{"formula": "ZnO (zinc(II) oxide)", "case": "pair made of a Zn vacancy and a Si dopant on a Zn site, charge +2, spin 1, about Cs symmetry, nucleus: Zn with 4 O at 1.93 to 2.01 Å, 2.01 Å from the atom with the most spin, mean of 2 alike", "xc": "DD-PBE0 on HSE06 geometries", "quadrupole coupling constant of ⁶⁷Zn [MHz]": 17.2, "Voronoi atomic spin population ρ [electrons]": 0.008}
{"formula": "InGaZnO4 (IGZO)", "sg": "P2/m, monoclinic", "case": "pair made of a Ga vacancy and a Si dopant on a Ga site, Ga and Zn ordered in rows, charge -1, spin 1/2, about C1 symmetry, nucleus: Zn with 4 O at 1.97 to 2.00 Å, 2.0 Å from the atom with the most spin", "xc": "DD-PBE0 on HSE06 geometries", "remark": "this charge is never the stable one", "quadrupole coupling constant of ⁶⁷Zn [MHz]": 10.2, "Voronoi atomic spin population ρ [electrons]": 0.002}